First-principles data

compound; space group; case; theory; remark; result
the reaction CH3CH2OH* → CH2CH2OH* + H* on Ir(111) precovered with 1.9 (MeCp) per nm²; -; 1.61 nm² cell; r2SCAN+rVV10//rev-vdW-DF2; the same calculation in rev-vdW-DF2 missed its lab check on clean surfaces' barriers; "reaction barrier measured from the adsorbed reactant 0.75 eV; reverse activation barrier from the separately adsorbed products 0.99 eV"
Si(110) with a monolayer of H (one on each outermost Si atom); -; "etch step (*Si)(*SiH)SiCl2 + HCl(g) → (*SiH)SiCl3 + *SiH (HCl breaking the Si-Si back bond; once the site has reacted with 1 HCl), 1.25 nm² cell"; r2SCAN+rVV10; the group breaks off before the etchant binds; "change in surface-normal dipole per cell at the TS vs. the pre-reaction surface (outward positive) 0.22 e Å; q_Hirshfeld(reacting Cl, TS) -0.04 e; q_Hirshfeld(reacting H, TS) 0.05 e"
purple plague (AuAl2); Fm-3m; freestanding 1.7-nm-thick (110)-oriented thin film, 8 atomic layers; r2SCAN; this method missed its lab check on elements' work functions; Φ 4.62 eV
nickel monosilicide (NiSi); Pnma; MnP-type structure, axes b < a < c, in hydrostatic tension; r2SCAN; past the first instability in r2SCAN; "ρv² of the softest acoustic branch in the long-wave limit (mean linear strain ε = 8%) -2.2 GPa; ρv² of the softest acoustic branch in the long-wave limit (mean linear strain ε = 10%) -136.1 GPa"
hydroxylated m-HfO2 (-111) bearing 2.3 on-top and 2.3 bridge-bonded OH/nm², after replacement of OH by Cl at 4.6/nm²; -; one impact of a neutral 25 eV Ar atom, incident along the normal, aimed at a point 0.1 Å from the highest Hf atom, on a line that passes 1.97 Å from Cl 1.2 Å above the top and 0.10 Å from Hf 0.3 Å below the top, slab at 0 K, at the moment of the greatest force on the projectile; r2SCAN; "not checked against measurements; one trajectory, not a mean"; P.E. w.r.t. the resting slab and a non-interacting projectile 18.43 eV
HN(SiMe3)2 on a bare Cu(100) slab; -; coverage 0.99 per nm², intact; r2SCAN+rVV10; -; "shortest H-Cu bond length between adsorbate and surface 2.19 Å; largest C-H bond length change upon adsorption 0.011 Å"
α-quartz silica; P3_221; point defect Re_Si, charge +1, spin 1, about C2 symmetry, nucleus: O with 2 Si at 1.60 to 1.62 Å, 3.52 Å from the atom with the most spin, mean of 2 alike; PBEsol on HSE06 geometries; -; "¹⁷O isotropic hyperfine coupling constant -0.70 MHz; A_dip(¹⁷O) (A∥ = A_iso + 2A_dip) -0.31 MHz; ¹⁷O nuclear quadrupole coupling e²Qq/h -4.99 MHz; spin density integrated over the atom's Voronoi cell 0.003 electrons"
Co substitution for Si at the (112)[1-10] symmetric tilt GB in C11b-type WSi2; -; one solute atom per 0.82 nm²; RPBE; "not checked against measurements; the solute relaxes over 1 Å off that site"; solute segregation energy to the energetically preferred site from a substitutional site in bulk WSi2 (negative if bound) -1.16 eV
wurtzite AlN; P63mc; Zn on Al's site next to a vacancy of Al, charge 0, spin 1, about Cs symmetry, nucleus: N with 3 Al at 1.89 Å, with the most spin; PBEsol on HSE06 geometries; "the ground state is unsure; may be spin-contaminated"; "¹⁴N Fermi contact hyperfine constant 10.1 MHz; dipolar hyperfine coupling T of ¹⁴N (A∥ = A_iso + 2T) 16.4 MHz; e²Qq/h (¹⁴N) 4.89 MHz; spin density integrated over the atom's Voronoi cell 0.745 electrons"
c-indium oxide; -; H_i–Zn_In, on the In site with 6 O neighbours at a mean 2.19 Å, net spin 1 μB at charge +1 and 0 μB at charge 0, in a metastable form at charge 0; r2SCAN; "from an extrapolated curve; such barriers missed their lab check, and real ones can be far lower"; Marcus-theory energy barrier to electron capture, initial charge +1 0.61 eV
uncovered (110) face of tungsten; -; "C atom (bonded to H and 2 C, and to W of the surface; C-C 1.47 to 1.49 Å, C-surface W 2.11 Å) of intact adsorbed Mo(C6H6)2, coverage 0.88 per nm²"; RPBE ΔSCF on r2SCAN+rVV10 geometries; "its lab check passed, but had no case like this; partly dissociated, with a bond stretched by over 18%"; BE(C 1s) relative to the Fermi edge with single-line experimental calibration 283.98 eV
alpha-Al2O3; R-3c; Mg on Al's site next to Si on Al's site, charge +1, spin 1/2, about C1 symmetry, nucleus: O with 3 Al at 1.87 to 2.05 Å and 1 Mg at 2.33 Å, with the most spin; DD-PBE0 on HSE06 geometries; -; "¹⁷O isotropic hyperfine coupling constant -56.5 MHz; A_dip(¹⁷O) (A∥ = A_iso + 2A_dip) -118 MHz; ¹⁷O nuclear quadrupole coupling e²Qq/h -13.2 MHz; spin density integrated over the atom's Voronoi cell 0.762 electrons"